We ran r2SCAN+rVV10 on a free-standing (001) film of 6 cation layers cut from polar orthorhombic (Pca21) Hf0.5Zr0.5O2 (polar axis c, Hf and Zr in alternate planes, 1×2 cell, with 2 × (OH⁻ added on the positive face and H⁺ added on the negative face), doped with 1 Ta for Hf and 1 N for O per 53 Å² cell, dopants in the middle layers) (remark: not checked against measurements) and found that its mean CN_eff(Ta) is 6.7, its mean Ta–ligand bond length is 2.058 Å, its ⟨q$_{Bader}$⟩ of Ta is 2.94 e, its ⟨N$_{cat}$⟩ of N is 4, its mean N–ligand bond length is 2.140 Å and its ⟨q$_{Bader}$⟩ of N is -1.65 e.